{"formula": "Tl2InH3F6", "sg": "C2/m", "xc": "r2SCAN", "remark": "doubtful: the cell and its end members may not have kept one structure", "enthalpy of mixing ΔH_mix from the R-3m end members TlHF2 and InHF2 [meV per atom]": -0.159}